DFT results

PBE predicts that Sc3Ti2Ga4 [P63/mcm] has a net magnetization of 0.29 μB/atom.
r2SCAN+rVV10 predicts that tin thiohypodiphosphate [C2/m] has a calculated band-gap energy of 2.41 eV.